Calculated properties

When the (11-20) face of LaRhGe in P63/mmc, hexagonal (4.2 Å film) is calculated with optB88-vdW, the near-Fermi-level density of states (DOS, window half-width ≈ 0.2 eV) is 0.792 states/eV per atom.
When the (110) surface of Y3ScIr4 in P4/mmm (4.6 Å film) is calculated with r2SCAN, the surface formation energy is 1.4 J/m².
We ran rev-vdW-DF2 on Hg-site Al in K2HgSiTe4 in I-42m, tetragonal (1 in 4) and found that its computed maximum bandgap in the neighbourhood of the Fermi energy is 0.672 eV and its computed HOMO-LUMO energy gap ΔEHL is 0.000 eV.
When ordered MgHfSb0.25As0.75 in Amm2, orthorhombic is calculated with r2SCAN+rVV10, the near-Fermi-level density of states (DOS, window half-width ≈ 0.4 eV) is 0.397 states/eV per atom.